DFT results

r2SCAN meta-GGA gives TiPTe (space group Immm) (remark: metallic, and in good metals electrons carry most of the heat) a Pugh ratio (K/G) of 1.39, a longitudinal acoustic velocity of 5.11 km s⁻¹, a shear-wave speed c<sub>s</sub> of 3.10 km s⁻¹, a v<sub>m</sub> of 3.43 km s⁻¹, a T<sub>D</sub> of 374 K and a minimum lattice thermal conductivity of 0.85 W m-1 K-1.
r²SCAN+rVV10 gives Sr5OS4 (space group I4) a Pugh ratio (K/G) of 1.50, a longitudinal acoustic velocity of 5.21 km s⁻¹, a shear-wave speed c<sub>s</sub> of 3.09 km s⁻¹, a v<sub>m</sub> of 3.43 km s⁻¹, a T<sub>D</sub> of 347 K and a minimum lattice thermal conductivity of 0.74 W m-1 K-1.
r2SCAN meta-GGA gives AgZnPO<sub>4</sub> (space group P2<sub>1</sub>/c) a Pugh ratio (K/G) of 3.93, a longitudinal acoustic velocity of 4.52 km s⁻¹, a shear-wave speed c<sub>s</sub> of 1.97 km s⁻¹, a v<sub>m</sub> of 2.23 km s⁻¹, a T<sub>D</sub> of 275 K and a minimum lattice thermal conductivity of 0.81 W m-1 K-1.
r2SCAN meta-GGA gives TiRhAs (space group F-43m) a Pugh ratio (K/G) of 2.79, a longitudinal acoustic velocity of 5.81 km s⁻¹, a shear-wave speed c<sub>s</sub> of 2.86 km s⁻¹, a v<sub>m</sub> of 3.21 km s⁻¹, a T<sub>D</sub> of 374 K and a minimum lattice thermal conductivity of 0.98 W m-1 K-1.